Relaxed structures from a DFT study of the etch step *CoF + *F → CoF2(g) (the Co is an adatom, and takes F from the terrace) on Co(0001) with 1.2 F per nm² on its terrace

They can include metastable forms and reference structures, such as a clean host or a free molecule. Learned potentials proposed many of the starting structures, and made any amorphous part.

A slab (Co65F2, net moment 117.8 μB), relaxed in r2SCAN+rVV10 with the first 32 atoms held:
67
Lattice="9.8533 0 0 -4.9267 8.5332 0 0 0 22.5" pbc="T T F"
Co 0 1.422 6
Co 2.463 1.422 6
Co 4.927 1.422 6
Co 7.39 1.422 6
Co -1.232 3.555 6
Co 1.232 3.555 6
Co 3.695 3.555 6
Co 6.158 3.555 6
Co -2.463 5.689 6
Co 0 5.689 6
Co 2.463 5.689 6
Co 4.927 5.689 6
Co -3.695 7.822 6
Co -1.232 7.822 6
Co 1.232 7.822 6
Co 3.695 7.822 6
Co 1.232 0.711 8.001
Co 3.695 0.711 8.001
Co 6.158 0.711 8.001
Co 8.622 0.711 8.001
Co 0 2.844 8.001
Co 2.463 2.844 8.001
Co 4.927 2.844 8.001
Co 7.39 2.844 8.001
Co -1.232 4.978 8.001
Co 1.232 4.978 8.001
Co 3.695 4.978 8.001
Co 6.158 4.978 8.001
Co -2.463 7.111 8.001
Co 0 7.111 8.001
Co 2.463 7.111 8.001
Co 4.927 7.111 8.001
Co 4.92 1.426 10.044
Co 7.386 1.425 10.048
Co 3.677 3.54 10.044
Co -0.012 5.696 10.031
Co 4.93 5.696 10.045
Co 3.699 7.823 10.043
Co -0.001 1.428 10.102
Co 2.457 1.429 10.119
Co 1.235 3.549 10.108
Co -1.222 3.555 10.052
Co 6.15 3.563 10.056
Co -2.472 5.691 10.053
Co 2.46 5.694 10.062
Co -3.703 7.838 10.062
Co -1.24 7.824 10.054
Co 1.221 7.826 10.06
Co 3.731 0.69 11.972
Co 6.152 0.726 11.977
Co 8.581 0.694 11.963
Co 4.917 2.844 11.97
Co 7.394 2.85 11.966
Co -1.238 4.969 11.967
Co 1.191 5.022 11.981
Co 3.72 4.95 11.98
Co 6.161 4.977 11.983
Co -2.476 7.118 11.97
Co 0.01 7.101 11.994
Co 2.465 7.138 12.009
Co 4.905 7.102 11.99
Co 1.239 0.701 12.075
Co -0.015 2.848 12.084
Co 2.468 2.9 12.164
F 1.204 2.085 13.537
Co 2.492 5.639 13.778
F 2.492 5.607 15.514

A slab (Co65F2, net moment 118.1 μB), relaxed in r2SCAN+rVV10 with the first 32 atoms held:
67
Lattice="9.8533 0 0 -4.9267 8.5332 0 0 0 22.5" pbc="T T F"
Co 0 1.422 6
Co 2.463 1.422 6
Co 4.927 1.422 6
Co 7.39 1.422 6
Co -1.232 3.555 6
Co 1.232 3.555 6
Co 3.695 3.555 6
Co 6.158 3.555 6
Co -2.463 5.689 6
Co 0 5.689 6
Co 2.463 5.689 6
Co 4.927 5.689 6
Co -3.695 7.822 6
Co -1.232 7.822 6
Co 1.232 7.822 6
Co 3.695 7.822 6
Co 1.232 0.711 8.001
Co 3.695 0.711 8.001
Co 6.158 0.711 8.001
Co 8.622 0.711 8.001
Co 0 2.844 8.001
Co 2.463 2.844 8.001
Co 4.927 2.844 8.001
Co 7.39 2.844 8.001
Co -1.232 4.978 8.001
Co 1.232 4.978 8.001
Co 3.695 4.978 8.001
Co 6.158 4.978 8.001
Co -2.463 7.111 8.001
Co 0 7.111 8.001
Co 2.463 7.111 8.001
Co 4.927 7.111 8.001
Co 2.462 1.408 10.008
Co 4.919 1.429 10.044
Co 1.206 3.546 10.041
Co 6.169 3.546 10.05
Co -2.476 5.686 10.041
Co -0.017 5.703 10.008
Co -3.707 7.821 10.041
Co 1.229 7.82 10.044
Co -0.003 1.436 10.125
Co 7.394 1.429 10.106
Co -1.226 3.554 10.123
Co 3.693 3.587 10.069
Co 2.484 5.679 10.068
Co 4.905 5.682 10.093
Co -1.241 7.822 10.066
Co 3.688 7.844 10.051
Co 2.44 2.775 11.934
Co 1.157 4.998 11.936
Co 1.265 0.693 11.973
Co 3.697 0.712 11.976
Co 6.119 0.693 11.962
Co 4.932 2.841 11.964
Co -1.234 5.022 11.971
Co 6.17 4.961 11.967
Co -2.476 7.108 11.975
Co -0.002 7.118 11.977
Co 2.46 7.124 11.965
Co 4.914 7.136 11.969
Co 8.631 0.714 12.09
Co 7.393 2.857 12.086
Co 0.039 2.869 12.211
Co 3.708 4.99 12.185
F 8.541 2.096 13.571
Co 2.081 4.049 13.742
F 3.598 4.919 14.343

A slab (Co65F2, net moment 117.9 μB), relaxed in r2SCAN+rVV10 with the first 32 atoms held:
67
Lattice="9.8533 0 0 -4.9267 8.5332 0 0 0 22.5" pbc="T T F"
Co 0 1.422 6
Co 2.463 1.422 6
Co 4.927 1.422 6
Co 7.39 1.422 6
Co -1.232 3.555 6
Co 1.232 3.555 6
Co 3.695 3.555 6
Co 6.158 3.555 6
Co -2.463 5.689 6
Co 0 5.689 6
Co 2.463 5.689 6
Co 4.927 5.689 6
Co -3.695 7.822 6
Co -1.232 7.822 6
Co 1.232 7.822 6
Co 3.695 7.822 6
Co 1.232 0.711 8.001
Co 3.695 0.711 8.001
Co 6.158 0.711 8.001
Co 8.622 0.711 8.001
Co 0 2.844 8.001
Co 2.463 2.844 8.001
Co 4.927 2.844 8.001
Co 7.39 2.844 8.001
Co -1.232 4.978 8.001
Co 1.232 4.978 8.001
Co 3.695 4.978 8.001
Co 6.158 4.978 8.001
Co -2.463 7.111 8.001
Co 0 7.111 8.001
Co 2.463 7.111 8.001
Co 4.927 7.111 8.001
Co 1.221 3.561 10.035
Co 6.158 3.56 10.032
Co -2.469 5.696 10.045
Co -0.002 5.696 10.044
Co -1.237 7.821 10.047
Co 0 1.421 10.053
Co 2.462 1.422 10.057
Co 4.918 1.421 10.058
Co 7.38 1.42 10.055
Co -1.237 3.557 10.063
Co 3.69 3.566 10.057
Co 2.465 5.686 10.115
Co 4.916 5.686 10.117
Co -3.712 7.822 10.062
Co 1.239 7.823 10.061
Co 3.691 7.818 10.102
Co 1.236 0.711 11.999
Co 3.691 0.684 12.004
Co 6.147 0.711 12
Co 8.618 0.759 11.965
Co -0.002 2.843 11.979
Co 7.386 2.842 11.977
Co 2.433 2.874 11.983
Co 4.951 2.874 11.982
Co -1.235 4.989 11.972
Co 1.183 4.959 11.969
Co 6.2 4.959 11.969
Co -2.477 7.117 11.972
Co 0.006 7.116 11.97
Co 3.692 4.949 12.147
Co 2.448 7.113 12.081
Co 4.934 7.112 12.084
F 3.69 6.436 13.538
Co 3.692 2.185 13.779
F 3.69 2.22 15.511

A slab (Co65F2, net moment 117.3 μB), relaxed in r2SCAN+rVV10 with the first 32 atoms held:
67
Lattice="9.8533 0 0 -4.9267 8.5332 0 0 0 22.5" pbc="T T F"
Co 0 1.422 6
Co 2.463 1.422 6
Co 4.927 1.422 6
Co 7.39 1.422 6
Co -1.232 3.555 6
Co 1.232 3.555 6
Co 3.695 3.555 6
Co 6.158 3.555 6
Co -2.463 5.689 6
Co 0 5.689 6
Co 2.463 5.689 6
Co 4.927 5.689 6
Co -3.695 7.822 6
Co -1.232 7.822 6
Co 1.232 7.822 6
Co 3.695 7.822 6
Co 1.232 0.711 8.001
Co 3.695 0.711 8.001
Co 6.158 0.711 8.001
Co 8.622 0.711 8.001
Co 0 2.844 8.001
Co 2.463 2.844 8.001
Co 4.927 2.844 8.001
Co 7.39 2.844 8.001
Co -1.232 4.978 8.001
Co 1.232 4.978 8.001
Co 3.695 4.978 8.001
Co 6.158 4.978 8.001
Co -2.463 7.111 8.001
Co 0 7.111 8.001
Co 2.463 7.111 8.001
Co 4.927 7.111 8.001
Co 2.455 1.41 10.024
Co 4.932 5.702 10.024
Co -0.001 1.427 10.056
Co 4.916 1.448 10.096
Co 7.385 1.425 10.057
Co 3.712 3.545 10.068
Co -1.247 3.558 10.052
Co 1.22 3.588 10.075
Co 6.131 3.551 10.096
Co -2.461 5.689 10.052
Co 0.009 5.683 10.104
Co 2.429 5.683 10.075
Co -3.697 7.823 10.063
Co -1.231 7.82 10.052
Co 1.221 7.834 10.051
Co 3.69 7.821 10.056
Co 2.432 2.803 11.931
Co 3.715 5.025 11.93
Co 1.222 0.712 11.982
Co 3.675 0.707 11.973
Co 6.153 0.712 11.977
Co 8.617 0.714 11.978
Co -0.012 2.837 11.975
Co 7.387 2.849 11.978
Co -1.243 4.972 11.983
Co 6.152 4.997 11.973
Co -2.466 7.113 11.98
Co -0.001 7.123 11.983
Co 2.463 7.125 11.975
Co 4.92 7.119 11.982
Co 4.926 2.845 12.187
Co 1.224 4.982 12.199
Co 3.043 3.932 13.845
F 4.615 3.026 14.201
F 1.475 4.836 14.225

A slab (Co65F2, net moment 117.7 μB), relaxed in r2SCAN+rVV10 with the first 32 atoms held:
67
Lattice="9.8533 0 0 -4.9267 8.5332 0 0 0 22.5" pbc="T T F"
Co 0 1.422 6
Co 2.463 1.422 6
Co 4.927 1.422 6
Co 7.39 1.422 6
Co -1.232 3.555 6
Co 1.232 3.555 6
Co 3.695 3.555 6
Co 6.158 3.555 6
Co -2.463 5.689 6
Co 0 5.689 6
Co 2.463 5.689 6
Co 4.927 5.689 6
Co -3.695 7.822 6
Co -1.232 7.822 6
Co 1.232 7.822 6
Co 3.695 7.822 6
Co 1.232 0.711 8.001
Co 3.695 0.711 8.001
Co 6.158 0.711 8.001
Co 8.622 0.711 8.001
Co 0 2.844 8.001
Co 2.463 2.844 8.001
Co 4.927 2.844 8.001
Co 7.39 2.844 8.001
Co -1.232 4.978 8.001
Co 1.232 4.978 8.001
Co 3.695 4.978 8.001
Co 6.158 4.978 8.001
Co -2.463 7.111 8.001
Co 0 7.111 8.001
Co 2.463 7.111 8.001
Co 4.927 7.111 8.001
Co -0.012 1.417 10.05
Co 4.929 1.417 10.049
Co -0.022 5.699 10.023
Co 4.938 5.699 10.023
Co -1.239 7.838 10.049
Co 7.385 1.426 10.055
Co 2.458 1.451 10.114
Co 1.248 3.543 10.075
Co 3.669 3.543 10.075
Co -1.234 3.559 10.052
Co 6.151 3.559 10.052
Co -2.468 5.697 10.062
Co 2.458 5.715 10.075
Co -3.697 7.838 10.05
Co 1.246 7.809 10.092
Co 3.67 7.809 10.093
Co 1.151 4.972 11.932
Co 3.768 4.972 11.932
Co 1.215 0.713 11.986
Co 3.702 0.714 11.985
Co 6.154 0.708 11.975
Co 8.618 0.708 11.976
Co -0.02 2.835 11.97
Co 4.939 2.835 11.969
Co 7.386 2.844 11.978
Co -1.249 4.975 11.976
Co 6.167 4.975 11.976
Co -2.468 7.12 11.98
Co -0.023 7.112 11.965
Co 4.942 7.112 11.966
Co 2.459 2.859 12.235
Co 2.459 7.1 12.181
Co 2.46 4.884 13.84
F 2.461 6.67 14.219
F 2.462 3.107 14.28

A slab (Co65F2, net moment 117.8 μB), relaxed in r2SCAN+rVV10 with the first 32 atoms held:
67
Lattice="9.8533 0 0 -4.9267 8.5332 0 0 0 22.5" pbc="T T F"
Co 0 1.422 6
Co 2.463 1.422 6
Co 4.927 1.422 6
Co 7.39 1.422 6
Co -1.232 3.555 6
Co 1.232 3.555 6
Co 3.695 3.555 6
Co 6.158 3.555 6
Co -2.463 5.689 6
Co 0 5.689 6
Co 2.463 5.689 6
Co 4.927 5.689 6
Co -3.695 7.822 6
Co -1.232 7.822 6
Co 1.232 7.822 6
Co 3.695 7.822 6
Co 1.232 0.711 8.001
Co 3.695 0.711 8.001
Co 6.158 0.711 8.001
Co 8.622 0.711 8.001
Co 0 2.844 8.001
Co 2.463 2.844 8.001
Co 4.927 2.844 8.001
Co 7.39 2.844 8.001
Co -1.232 4.978 8.001
Co 1.232 4.978 8.001
Co 3.695 4.978 8.001
Co 6.158 4.978 8.001
Co -2.463 7.111 8.001
Co 0 7.111 8.001
Co 2.463 7.111 8.001
Co 4.927 7.111 8.001
Co -0.012 1.418 10.049
Co 4.928 1.417 10.049
Co -0.021 5.699 10.023
Co 4.938 5.699 10.023
Co -1.239 7.837 10.049
Co 7.385 1.426 10.055
Co 2.458 1.452 10.114
Co 1.248 3.543 10.076
Co 3.67 3.544 10.073
Co -1.234 3.559 10.052
Co 6.151 3.559 10.052
Co -2.469 5.697 10.062
Co 2.458 5.715 10.076
Co -3.697 7.838 10.05
Co 1.247 7.809 10.093
Co 3.671 7.81 10.091
Co 1.151 4.973 11.933
Co 3.767 4.97 11.933
Co 1.215 0.714 11.987
Co 3.702 0.713 11.985
Co 6.154 0.709 11.975
Co 8.618 0.708 11.975
Co -0.02 2.835 11.97
Co 4.938 2.835 11.968
Co 7.386 2.844 11.978
Co -1.249 4.975 11.975
Co 6.166 4.975 11.976
Co -2.468 7.12 11.979
Co -0.024 7.112 11.965
Co 4.941 7.112 11.965
Co 2.459 2.859 12.239
Co 2.459 7.1 12.181
Co 2.461 4.883 13.844
F 2.451 6.671 14.217
F 2.458 3.106 14.283
